With hybrid DFT (HSE06), we obtain for an O vacancy occupied by a single H atom in amorphous In-Ga-Zn-O (In:Ga:Zn = 4:2:3) (site average) (remark: a learned potential made the glass; not checked against measurements; in r2SCAN it would probably ionise first at some sites) an easiest single-hop barrier for conversion of metal-bound hydrogen to hydroxyl, charge state +1 of 1.21 eV and a ΔE‡ of the lowest-barrier H hop among metals, defect charge +1 of 1.77 eV.
Calculations on gaseous Ru(allyl)⁻ (singlet, anion of: (allyl)ruthenium) with B2GP-PLYP-D3(BJ)//ωB97X-D3(BJ) (remark: a ground state's spin is unsure; lacks the spin-orbit correction) yield an electronic energy of the triplet state with respect to the singlet state of 0.02 eV and a quintet-state electronic energy relative to the singlet state of 0.53 eV.
Calculations on the reaction cyclo[CCCHCHCH]* → CHCHCHCC* on Al-terminated RuAl(100) precovered with 5.6 Cl per nm² (1.07 nm² cell) with harmonic transition-state theory on rev-vdW-DF2 (remark: this method missed its lab check on clean surfaces' barriers; the surface itself rearranges; the search may have missed a lower arrangement of the layer) yield a log10 kr (s⁻¹) for the reverse reaction at 300 °C of 5.9.
With ωB97M-V/SMD//B3LYP-D4, we obtain for the first intermediate in the aqueous cleavage of the Si-Si bond of SiH2(OH)-SiF3 (a cluster model of silicon) by HF (3 further explicit waters, etchant at 1 mol/L, associative path; at this point: adduct) a WBI(Si–Si_leaving) of 0.70, an intrinsic atomic orbital (IAO) charge on the Si center of 1.09 e, an IAO charge on the leaving Si of 1.40 e and a Si-F Wiberg bond order (new bond) of 0.44.
Calculations on a Ga atom (neighbours O at 1.79, 1.86, 1.91 and 1.92 Å; nearest metal Zn at 2.84 Å) in underdense amorphous InGaZnO4 of density 5.53 g/cm³ (sample 6, generated by quenching, no defect introduced) with r²SCAN ΔSCF (remark: not checked against measurements; a learned potential made the glass) yield a ΔBE(Ga 2p) relative to the Ga mean in the defect-free film of 0.27 eV.
With DD-RSH-CAM, we obtain for zirconium replacing boron in zincblende BP (remark: less sure for a partly filled d or f shell; this method missed its lab check) an ε(+/0) − Ev of 1.62 eV and an Ec − ε(+/0) of 0.33 eV.
With transition-state theory on CCSD(T)//PBE0-D3(BJ) with Lindemann falloff, we obtain for the gas-phase reaction Mo(CH2CHCH2)4 → Mo(CH2CHCH2)2 + CH2CHCH2CH2CHCH2 (remark: the same calculation in ωB97M-V missed its lab check on main-group rates; the saddle lies below the separated products; a ground state's spin is unsure; the products need a change of spin) a base-10 logarithm of the reaction rate constant in s⁻¹ at 300 °C in N2 at 100 Pa of 0.1.
With r²SCAN+rVV10, we obtain for substitutional Ru on the Pt site in freestanding 1T-PtS2 monolayer (remark: not checked against measurements) a formation energy when neutral (from hcp Ru and fcc Pt) of 1.01 eV.
With HISS, we obtain for In-site W with added H close to the a-HfO2/a-In3GaZn2O8 interface (a-In3GaZn2O8 side of interface 1, d = 1.3 Å) (remark: one site in one model; the glass itself may hold the carrier; includes a wider rearrangement of the stack; its depth differs with its charge; the same calculation in HSE06 missed its lab check) an ε(+4/+3) − E_VBM, a-In3GaZn2O8 of 2.72 eV.
With DD-PBE0 on HSE06 geometries, we obtain for zinc replacing gallium in wurtzite GaN [No. 186] (charge 0, spin 1/2, about Cs symmetry, nucleus: Zn with 4 N at 1.98 to 2.15 Å, part of the defect, 2.15 Å from the atom with the most spin) (remark: the isotropic part lacks core polarization) an isotropic part of the zinc-67 hyperfine coupling of -41.6 MHz and a ⁶⁷Zn dipolar hyperfine coupling T (A∥ = a_iso + 2T) of 6.76 MHz.
With r²SCAN+rVV10, we obtain for the 180° domain wall on the (11-20) plane in wurtzite Ga0.500Sc0.500N (armchair IDB, one random alloy configuration, 240 sites) (remark: not checked against measurements) an EDW of 191 mJ/m² and an average domain wall migration barrier per unit area for a one-step advance of a flat wall of 102 mJ/m².
With r²SCAN+rVV10, we obtain for the band of the bend of PH bonded to Ga, In and P (the higher in wavenumber of 2 such; one mode per cell) at the reacting site before the step PH3(g) + H* → PH2* + H2(g) (at a surface P atom; with one H on each dimer) on H-covered In0.5Ga0.5P(001)-2×2 (supercell cross-section 1.3 nm²) (remark: not checked against measurements) an out-of-plane IR intensity per cell of 0.0 km/mol.